First-principles data

r2SCAN meta-GGA predicts that an O atom (bonded to 1 In and 2 Ga; 3.20 Å from the defect) at an O vacancy holding one H (charge -1; as H on metal; the missing O was bonded to 2 In and 1 Ga; nearest metals Ga at 2.1 Å, Ga at 2.3 Å, In at 2.6 Å, In at 2.8 Å and In at 3.5 Å) in non-crystalline InGaZnO$_{4}$ (remark: such values missed their lab check; a learned potential made the glass; it may ionize in a larger cell; metals trap two of the electrons, and in HSE06 such forms are almost never as stable as charge +1) has a quadrupole coupling C_Q of ¹⁷O of 4.10 MHz and a field-gradient asymmetry η of 0.16.
LAK on r2SCAN geometries gives an O atom (bonded to 2 In and 1 Zn; to 2 In, 1 Ga and 1 Zn without the defect; 2.59 Å from the defect) at interstitial H (charge +1; as a hydroxyl; nearest metals Ga at 2.5 Å, In at 2.7 Å, In at 3.0 Å, In at 3.3 Å and Zn at 3.5 Å) in non-crystalline In–Ga–Zn oxide with [In]:[Ga]:[Zn] = 2:1:1 (remark: such values missed their lab check; a learned potential made the glass) a quadrupole coupling C_Q of ¹⁷O of 3.71 MHz.
LAK on r2SCAN geometries gives an O atom (bonded to 2 In and 2 Ga; 3.16 Å from the defect) at an O vacancy (charge +2; the missing O was bonded to 3 Ga; nearest metals Ga at 2.5 Å, Ga at 2.6 Å, Ga at 2.8 Å, Zn at 3.5 Å and Ga at 3.6 Å) in non-crystalline In–Ga–Zn oxide with [In]:[Ga]:[Zn] = 1:2:1 (remark: such values missed their lab check; a learned potential made the glass; includes a lasting rearrangement of the glass) a quadrupole coupling C_Q of ¹⁷O of -2.57 MHz.
r2SCAN meta-GGA gives an O atom (bonded to 1 In and 3 Zn; 3.32 Å from the defect) at an O vacancy (charge 0; the missing O was bonded to 2 In and 2 Zn; nearest metals In at 1.7 Å, Zn at 2.3 Å, In at 2.5 Å, Zn at 2.6 Å and Zn at 3.1 Å) in a-InZnO (In:Zn = 1:3) (remark: such values missed their lab check; a learned potential made the glass; it may ionize in a larger cell; includes a lasting rearrangement of the glass) a quadrupole coupling C_Q of ¹⁷O of -1.89 MHz and a field-gradient asymmetry η of 0.66.
LAK on r2SCAN geometries predicts that an O atom (bonded to 1 Ga and 3 Zn; 2.83 Å from the defect) at interstitial H (charge -1; as H on metal; nearest metals Zn at 1.6 Å, Zn at 1.6 Å, In at 2.7 Å, Zn at 3.1 Å and Zn at 3.2 Å) in non-crystalline In–Ga–Zn oxide with [In]:[Ga]:[Zn] = 1:3:6 (remark: such values missed their lab check; a learned potential made the glass; usually not the lowest form at this charge; includes a lasting rearrangement of the glass) has a quadrupole coupling C_Q of ¹⁷O of -0.63 MHz.
r2SCAN meta-GGA predicts that an O atom (bonded to 2 Ga and 2 Zn; 2.47 Å from the defect) at interstitial H (charge +1; as a hydroxyl; nearest metals Ga at 2.3 Å, Zn at 2.5 Å, In at 2.5 Å, Ga at 2.6 Å and Zn at 2.9 Å) in non-crystalline In–Ga–Zn oxide with [In]:[Ga]:[Zn] = 2:1:2 (remark: such values missed their lab check; a learned potential made the glass) has a quadrupole coupling C_Q of ¹⁷O of 2.54 MHz and a field-gradient asymmetry η of 0.82.
HSE06 on r2SCAN geometries gives an O atom (bonded to 1 In, 1 Ga and 1 Zn at 1.82 to 2.26 Å) in non-crystalline In–Ga–Zn oxide with [In]:[Ga]:[Zn] = 3:1:2 (no defects, quench #2) (remark: such values missed their lab check; a learned potential made the glass) a quadrupole coupling C_Q of ¹⁷O of 4.13 MHz.
r2SCAN meta-GGA gives an O atom (bonded to 4 In at 2.10 to 2.38 Å) in non-crystalline In$_{2}$O$_{3}$ (no defects, quench #3) (remark: such values missed their lab check; a learned potential made the glass; the sign means little, as η is near 1) a quadrupole coupling C_Q of ¹⁷O of 2.27 MHz and a field-gradient asymmetry η of 0.99.